Computed values

CuNiCo2 (R3m), +1.6% biaxial strain in the (10-10) plane by DFT-r2SCAN → electronic density of states near the Fermi level (within about 0.2 eV) 0.811 states/eV per atom, average Fermi velocity 3.544 10⁵ m/s, near-E_F spin polarization -66.18 %, maximum site-projected spin moment 1.868 μB
BiSbSe2Te, isolated sheet by HSE06@PBE → valence band maximum below the vacuum level 5.95 eV